Calculated properties

When the gas-phase dissociation SeMe(tBu) → SeMe + tBu is calculated with PBE0-D3(BJ)//ωB97X-D3(BJ) (remark: not checked against measurements), the bond dissociation energy at 0 K is 2.35 eV.
When the gas-phase dissociation Pt(OH)(hfac) → Pt(hfac) + OH (hfac: hexafluoroacetylacetonato) is calculated with PBE0-D3(BJ)//ωB97X-D3(BJ) (remark: not checked against measurements), the bond dissociation energy at 0 K is 3.43 eV.
We ran r2SCAN-D4//ωB97X-D3(BJ) on SbCl3(thf) → SbCl3 + thf in the gas phase (thf: tetrahydrofuran) (remark: not checked against measurements) and found that its bond dissociation energy at 0 K is 0.43 eV.
We ran PBE0-D3(BJ)//ωB97X-D3(BJ) on the gas-phase dissociation Pd(OH)(dmap) → Pd(dmap) + OH (dmap: 1-dimethylamino-2-propoxo) (remark: not checked against measurements) and found that its bond dissociation energy at 0 K is 2.85 eV.
When the gas-phase dissociation NiCl2(OMe2) → NiCl2 + Me2O is calculated with CCSD(T)//ωB97X-D3(BJ) (remark: not checked against measurements), the bond dissociation energy at 0 K is 1.00 eV.
We ran ωB97M-V//ωB97X-D3(BJ) on bond scission in a free Cr(CO)4(PF3) molecule to form Cr(CO)3(PF3) and CO (remark: not checked against measurements) and found that its bond dissociation energy at 0 K is 1.60 eV.
When the gas-phase dissociation BCl2(iPr-amd) → BCl2 + iPr-amd (iPr-amd: N,N'-diisopropylacetamidinato) is calculated with B2GP-PLYP-D3(BJ)//ωB97X-D3(BJ) (remark: not checked against measurements), the bond dissociation energy at 0 K is 5.48 eV.
When the gas-phase dissociation TeMe(OtBu) → Te(OtBu) + CH3 is calculated with PBE0-D3(BJ)//ωB97X-D3(BJ) (remark: not checked against measurements), the bond dissociation energy at 0 K is 2.21 eV.
We ran CCSD(T)//ωB97X-D3(BJ) on the gas-phase dissociation ScCl3(SMe2) → ScCl3 + Me2S (remark: not checked against measurements) and found that its bond dissociation energy at 0 K is 1.42 eV.
When the gas-phase dissociation CrO2Et2 → CrO2Et + C2H5 is calculated with r2SCAN-D4//ωB97X-D3(BJ) (remark: not checked against measurements; the double hybrid and the other functionals disagree), the bond dissociation energy at 0 K is 1.96 eV.
When bond scission in a free NbF5(NH3) molecule to form NbF5 and NH3 is calculated with CCSD(T)//ωB97X-D3(BJ) (remark: not checked against measurements), the bond dissociation energy at 0 K is 1.23 eV.
When the gas-phase dissociation As(NEtMe)2(OH) → As(NEtMe)(OH) + NEtMe is calculated with B2GP-PLYP-D3(BJ)//ωB97X-D3(BJ) (remark: not checked against measurements), the bond dissociation energy at 0 K is 2.56 eV.